Simulation summary

At the r2SCAN + spin-orbit coupling level, electrons in Li2B2Se5 (space group C2/c) shows a Seebeck coefficient at 900 K (doping 1e+18 per cm³) of -637 μV/K, a Seebeck coefficient at 900 K (doping 1e+19 per cm³) of -440 μV/K, a Seebeck coefficient at 900 K (doping 1e+20 per cm³) of -247 μV/K and a Seebeck coefficient at 900 K (doping 1e+21 per cm³) of -84 μV/K.
According to r2SCAN+U, Cr3(PO4)2 (space group P21/c) has a rms displacement along one axis at 298 K (Cr) of 0.083 Å, a rms displacement along one axis at 298 K (P) of 0.067 Å and a rms displacement along one axis at 298 K (O) of 0.088 Å.
According to r2SCAN+rVV10, Ca2Bi (space group I4/mmm) (temperature: 300 K) has a cubic forces at classical thermal displacements percent of harmonic of 18, a four phonon percent of heat carrying phonons scattering of 7 and a tunnelling percent of conductivity of 4.
At the r2SCAN+rVV10 level, Nd4N2Te3 (space group Pnma) (temperature: 600 K) shows a frequency below which heat is carried in 100 nm grains (50%) of 39 cm-1 and a frequency below which heat is carried in 100 nm grains (90%) of 434 cm-1.
At the r²SCAN level, pyrite-type ZnS2 shows an energy above hull of 145 meV/atom, a cohesive energy of 2.97 eV/atom and a density of 4.09 g/cm³.
According to HSE06 + spin-orbit coupling, holes in Sr3Ca3As4P2 (space group P-62m) has a Seebeck coefficient at 300 K (doping 1e+18 per cm³) of 411 μV/K, a Seebeck coefficient at 300 K (doping 1e+19 per cm³) of 221 μV/K, a Seebeck coefficient at 300 K (doping 1e+20 per cm³) of 84 μV/K and a Seebeck coefficient at 300 K (doping 1e+21 per cm³) of 29 μV/K.
According to r²SCAN, palmierite-type Sr3(PO4)2 has a nearest neighbours (P–O) of 1.53 Å and a nearest neighbours (Sr–O) of 2.44 Å.
According to r²SCAN, V2O5 (space group Fdd2) has a largest Pockels coefficient of 5.68 pm/V, a largest n3r of 28.5 pm/V and a largest n3r over the permittivity along the field of 5.56 pm/V.